Simulation summary

We ran G0W0@r2SCAN, before the exciton on TiLiKF6 (#149) and found that its calculated G₀W₀ quasiparticle gap (excitonic effects neglected) is 9.97 eV.

We ran G0W0@r2SCAN, before the exciton on Sr4BaO5 (#166) and found that its calculated G₀W₀ quasiparticle gap (excitonic effects neglected) is 4.92 eV.

When β-MoMgO4 is calculated with G0W0@r2SCAN, before the exciton, the calculated G₀W₀ quasiparticle gap (excitonic effects neglected) is 6.50 eV.

We ran G0W0@r2SCAN, before the exciton on ZnCd2Hg2Se5 (#119) and found that its calculated G₀W₀ quasiparticle gap (excitonic effects neglected) is 0.72 eV.

When NbYBa2O6 (#225) is calculated with G0W0@r2SCAN, before the exciton, the calculated G₀W₀ quasiparticle gap (excitonic effects neglected) is 4.95 eV.

We ran G0W0@r2SCAN, before the exciton on Hf7ZrO16 (P1) and found that its calculated G₀W₀ quasiparticle gap (excitonic effects neglected) is 6.38 eV.

We ran G0W0@r2SCAN, before the exciton on Zn3BeTe4 (P-43m) and found that its calculated G₀W₀ quasiparticle gap (excitonic effects neglected) is 3.16 eV.

When ZnHgMg2Se4 (#121) is calculated with G0W0@r2SCAN, before the exciton, the calculated G₀W₀ quasiparticle gap (excitonic effects neglected) is 2.55 eV.

When K3PO4 (Pnma) is calculated with G0W0@r2SCAN, before the exciton, the calculated G₀W₀ quasiparticle gap (excitonic effects neglected) is 7.41 eV.

We ran G0W0@r2SCAN, before the exciton on PbB2Se4 (#14) and found that its calculated G₀W₀ quasiparticle gap (excitonic effects neglected) is 2.28 eV.

We ran G0W0@r2SCAN, before the exciton on In2SrP2 (#194) and found that its calculated G₀W₀ quasiparticle gap (excitonic effects neglected) is 1.04 eV.

We ran G0W0@r2SCAN, before the exciton on SnNaSbTe3 (#156) and found that its calculated G₀W₀ quasiparticle gap (excitonic effects neglected) is 0.85 eV.

When Al2MgGeN4 (#31) is calculated with G0W0@r2SCAN, before the exciton, the calculated G₀W₀ quasiparticle gap (excitonic effects neglected) is 5.51 eV.

We ran G0W0@r2SCAN, before the exciton on wollastonite (CaSiO3) (P-1) and found that its calculated G₀W₀ quasiparticle gap (excitonic effects neglected) is 8.07 eV.

When C7H2N2S2F3 (P-1) is calculated with G0W0@r2SCAN, before the exciton, the calculated G₀W₀ quasiparticle gap (excitonic effects neglected) is 2.99 eV.

When Zn2SeS (P-4m2) is calculated with G0W0@r2SCAN, before the exciton, the calculated G₀W₀ quasiparticle gap (excitonic effects neglected) is 3.00 eV.